First-principles data

formula; case; functional; remark; result
amorphous oxide of Ga and Zn in the atomic ratio 5:1; hydroxyl's H at an O vacancy holding two H (charge +2); HSE06 on r2SCAN geometries; "such values missed their lab check, which had only other elements; a learned potential made the glass"; "absolute ²H quadrupole coupling constant C_Q, averaged over 8 sites 0.210 MHz; smallest absolute ²H quadrupole coupling constant C_Q among 8 sites 0.072 MHz; magnitude of the ²H NQCC C_Q, highest of 8 sites 0.275 MHz; variability (1 SD) in the magnitude of the ²H QCC (C_Q) across 8 sites 0.068 MHz"
amorphous HfO2 with a surface fluorine density of 6.7 nm⁻²; "O atom (bonded to H and O, and to Hf of the surface; donating an H bond to F; one of 2 alike) of intact adsorbed H2O2, θ = 0.84 nm⁻²"; PBEsol ΔSCF on r2SCAN+rVV10 geometries; "not checked against measurements; one small patch, and a learned potential made the glass; the surface is metastable, as it has a lower form; a bond of the surface opens; less sure, as electrons probably drifted into a level that the hole pulls down"; O 1s XPS chemical shift vs. O bonded to both H and O in the free H2O2 molecule -0.39 eV
•Si≡SiO2 dangling-bond center close to the interface between SiO2 and (110)-oriented Si0.75Ge0.25 biaxially strained to Si; 1.4 Å into the amorphous SiO2 from interface 1, total charge 0, reaction: Si• + H2S → Si-SH + H; hybrid DFT (HSE06); "one path at one site in one model; the bonds that change differ from those named; the released atom ends up bonded, not free; an end point may not be fully relaxed; the path dips below its start; not checked against measurements"; energy of the initial state with respect to the neutral dangling bond plus free H2S 0.83 eV
initially bare Rh(111), after adsorbing 16.1 O per nm²; reaction O(g) → O(surface), 0.75 nm² cell; r2SCAN+rVV10; "this method missed its lab check; r2SCAN+rVV10's magnetism here may be an artefact"; coverage-averaged reaction energy, 0 → this coverage -4.34 eV
H3O⁺-assisted cleavage of the Y–O bond by HF in water for the Y(OH)F(H2O)-OY(OH)2(H2O) cluster model of Y2O3; 3 additional explicit water molecules, 1 M preassociated etchant, incoming ligand binds to the metal first; ωB97M-V/C-PCM//B3LYP-D4; "this method missed its lab check; the change with temperature is unreliable; the metal has fewer neighbors than in many solids, so may react far more easily than its film; the metal may hold too few waters; ωB97M-V's barriers on metals are below measured ones; forms with a further bridge, which can be much lower, were left out"; log10 of the per-bond transition state theory rate in s⁻¹ at 80 °C with 1 M preformed etchant complex 3.5
a Si dangling bond (backed by two Si and one O) with Sb in place of the Si near the interface of HfO2/SiO2 on Si(001); 0.5 Å into the Si from interface 4, the lower (001) face of Si against SiO2; HISS; "one site in one model; shallow levels aren't counted"; stable charge state throughout the Si band gap 0.00 e
V_O defect in the interface region of a-ZrO2 on a-SiO2; 1.3 Å inside amorphous ZrO2 from interface 2, site with 3 bonds to Zr, E_F set at E_V of amorphous ZrO2, exchange with O2 molecules; DFT (r2SCAN); "one site in one model; the defect moves or rebonds away from this site; a nearby site is lower; a lower state of another sort isn't counted; a lower structure may be missing; not checked against measurements"; E_form(q = +2) -0.32 eV
the aqueous cleavage of the Si-N bond of Si(NH2)3-NHSiH3 (a cluster model of silicon nitride) by H3PO4 with H3O⁺; 3 further explicit waters, etchant at 1 mol/L, its parts already together, associative path; ωB97M-V/SMD//B3LYP-D4; this method missed its lab check; "free energy of the pre-reaction complex with respect to the isolated reactants at 25 °C -36.0 kJ mol⁻¹; free energy of the Si–O bond-forming transition state TS1 relative to the isolated reactants at 25 °C -23.6 kJ mol⁻¹; ΔG of TS2 vs. separated reactants (H transfer, 25 °C) -78.8 kJ mol⁻¹; G_rel of the 3rd TS (Si-O bond-forming step, T = 25 °C, zero at separated reactants) -71.1 kJ mol⁻¹"
Si(100)-(2×1), with one NH2 and one H on each dimer, and every NH2 on the same side of the row; "band of the Hf-N stretch of N bonded to two C and Hf (mixed with the motion of the slab's own bonds; the lower in wavenumber of 2 such; one mode per cell) at the reacting site after the step N-H* + Hf(NEtMe)4 → N-Hf(NEtMe)3* + HNEtMe, 1.2 nm² cell"; r2SCAN+rVV10; "not checked against measurements; the product may have lower forms; less sure, as it couples to atoms that were held"; infrared band strength per cell for out-of-plane polarisation 0.0 km/mol
(111) face of TiN with NH filling all positions of the missing next nitrogen layer; Hf atom (bonded to 4 Br, and to 3 N of the surface) of intact adsorbed HfBr4, θ = 1.08 nm⁻²; r2SCAN ΔSCF on r2SCAN+rVV10 geometries; "its lab check passed, but had no case like this; an idealized termination; its calibration, in a metal, may not carry over; less sure for a transition metal in a compound"; Hf 4f7/2 BE (vs. E_F, one-point calibration to experiment) 16.66 eV
fluorinated α-Al2O3(0001), θ(F) = 10.2 nm⁻²; reaction Al* + PEt3(g) → Al(PEt3)* at a top Al atom (originally bonded to 3 F and 3 O), reconstructed surface, 1.37 nm² cell; ωB97M-V//r2SCAN+rVV10; "not checked against measurements; the surface has many rebuilt forms, and lower ones may exist"; energy of reaction for ligand uptake -2.27 eV
bare monoclinic ZrO2(001); "surface Zr atom (bonded to 5 O, and to S of the adsorbate; 0.8 Å below the adsorbate-free surface's top heavy atom) beside reacted EtSH (split into C2H5S (on Zr) and H (on O)), coverage 0.93 per nm²"; r2SCAN ΔSCF on r2SCAN+rVV10 geometries; "its lab check passed, but had no case like this; the surface is metastable, as it has a lower form; other products may be lower; less sure for a transition metal in a compound"; "Zr 3d5/2 binding energy shift relative to the substrate peak -0.22 eV; initial-state component of the Zr 3d5/2 binding energy shift with respect to the substrate line -0.19 eV; core-hole screening contribution to the Zr 3d5/2 BE shift relative to the substrate signal -0.03 eV"